r2SCAN-D4//ωB97X-D3(BJ) run on the gas-phase dissociative electron attachment e⁻ + RuI2(CO)3 → RuI(CO)3⁻ + I (remark: not checked against measurements) finished: thermochemical reaction threshold ΔE(0 K) = -0.97 eV
ωB97M-V/C-PCM//B3LYP-D4 run on hydrolytic scission of the Si–O bond of Si(CH₃)₃–OSiH₃, a molecular model of low-k organosilicate glass, promoted by ethylenediamine (EDA) in water, 3 further explicit waters, etchant at 1 mol/L, associative path (remark: this method missed its lab check) finished: Gibbs energy change ΔG for forming the prereaction complex from the separated reactants at 25 °C = 28.2 kJ mol⁻¹, ΔG‡(TS1) vs. separated reactants (Si–O formation + H transfer, 25 °C) = 91.8 kJ mol⁻¹, ΔG(INT) vs. separated reactants (adduct, 25 °C) = 84.6 kJ mol⁻¹, Gibbs free energy change ΔG on going from the separated reactants to the second TS (Si–O scission) at 25 °C = 91.3 kJ mol⁻¹, relative Gibbs energy of the post-reaction complex (25 °C, separated reactants as zero) = 35.5 kJ mol⁻¹
HSE06 ΔSCF on r2SCAN+rVV10 geometries run on SiO₂(101) (α-cristobalite, single SiOH: 4.9 nm⁻²), C atom (in C4H11O2Si; bonded to 3 H and O) of the adsorbed product of the step O-Si(nPr)(OMe)2* + H2O → O-Si(nPr)(OH)(OMe)* + MeOH (earlier: Si(nPr)(OMe)3 binds at O-H and loses OMe as MeOH), coverage 0.61 per nm² (remark: its lab check passed, but had no case like this; the product may have lower forms) finished: E_B(C 1s) (adsorbate-free surface E_vac = 0, calibrated to one experimental line) = 292.11 eV
r2SCAN ΔSCF on r2SCAN+rVV10 geometries run on hydroxylated m-HfO₂(1̄11) with terminal and bridging OH coverages of 2.3 and 2.3 nm⁻², C atom (in C9H17HfN2O3; bonded to H, O and 2 C; one of 2 alike) of the adsorbed product of the step O-Hf(C5H5)(NMe2)2* + O3 → O-Hf(NMe2)2(C5H5O3)* (earlier: HfCp(NMe2)3 binds at O-H and loses NMe2 as HNMe2), coverage 0.76 per nm² (remark: not checked against measurements; the product may have lower forms) finished: C 1s BE shift from gas-phase CpHf(NMe2)3 (reference atom: C bonded to H, 2 C and Hf) = 1.52 eV, initial-state part of the C 1s shift (relative to C bonded to H, 2 C and Hf in gaseous HfCp(NMe2)3) = 1.99 eV, final-state (screening) part of the C 1s shift (relative to C bonded to H, 2 C and Hf in gaseous HfCp(NMe2)3) = -0.47 eV